crystal & case & functional & remark & result \\
\hline
InGaZnO4 with an amorphous structure & In atom (bonded to 5 O; to 6 O without the defect; 3.76 Å from the defect) at interstitial H (charge +1; as a hydroxyl; nearest metals Ga at 2.4 Å, In at 2.6 Å, Ga at 2.8 Å, Ga at 2.9 Å and Zn at 3.0 Å) & r2SCAN & such values missed their lab check, which had only other elements; a learned potential made the glass; includes a lasting rearrangement of the glass & quadrupole coupling constant C_Q of ¹¹⁵In 146 MHz; ηQ 0.22 \\
amorphous In-Ga-Zn oxide (In:Ga:Zn = 3:1:2) & In atom (bonded to 6 O; 3.87 Å from the defect) at interstitial H (charge -1; as H on metal; nearest metals In at 1.8 Å, In at 2.1 Å, Zn at 2.6 Å, Ga at 3.1 Å and In at 3.2 Å) & HSE06 on r²SCAN geometries & such values missed their lab check, which had only other elements; a learned potential made the glass; usually not the lowest form at this charge & quadrupole coupling constant C_Q of ¹¹⁵In 67 MHz \\
amorphous In-Ga-Zn oxide (In:Ga:Zn = 2:1:1) & In atom (with a share of the trapped electrons; neighbours O at 2.14, 2.21, 2.25 and 2.40 Å; nearest metal Ga at 2.89 Å; 1.68 Å from the defect) at an O vacancy (charge 0; the missing O was bonded to 2 In and 1 Ga; nearest metals Ga at 1.6 Å, In at 1.7 Å, In at 2.2 Å, Zn at 3.8 Å and In at 3.9 Å) & HSE06 on r²SCAN geometries & such values missed their lab check, which had only other elements; a learned potential made the glass & quadrupole coupling constant C_Q of ¹¹⁵In -312 MHz; ηQ 0.06 \\
amorphous In-Ga oxide (In:Ga = 2:1) & In atom (bonded to 6 O; 3.86 Å from the defect) at an O vacancy holding one H (charge +1; as H on metal; the missing O was bonded to 2 In and 1 Ga; nearest metals In at 1.9 Å, In at 2.1 Å, Ga at 2.6 Å, Ga at 3.1 Å and Ga at 3.3 Å) & LAK on r²SCAN geometries & such values missed their lab check, which had only other elements; a learned potential made the glass; the sign means little, as η is near 1 & quadrupole coupling constant C_Q of ¹¹⁵In -78 MHz \\